Computed values

r2SCAN meta-GGA predicts that cubic NaCa4B3N6 (Im-3m, cubic) has a net magnetization of 0.00 μB/atom. HSE06 hybrid DFT predicts that rhombohedral Sr3Ga2O6 (R-3m, rhombohedral) has a net magnetization of 0.00 μB/atom. r²SCAN+rVV10 predicts that orthorhombic Cu3PSe4 (Pmn21, orthorhombic) has a net magnetization of 0.00 μB/atom. r2SCAN meta-GGA predicts that monoclinic V5W5Si6 (Cm, monoclinic) has a net magnetization of 0.00 μB/atom.